DFT results

We ran GGA-PBEsol on the (100) surface plane of KAuCl2 in C2/m (12.2 Å slab) and found that its avg. NN distance rNN is 2.461 Å and its minimum nearest-neighbour distance is 2.249 Å.